DFT results

ωB97X-D3(BJ) run on gaseous CaCl2⁻, doublet, anion of: calcium dichloride finished: central atom–ligand distance d(Ca–Cl) = 2.532 angstrom, θ(Cl–Ca–Cl) = 121 degrees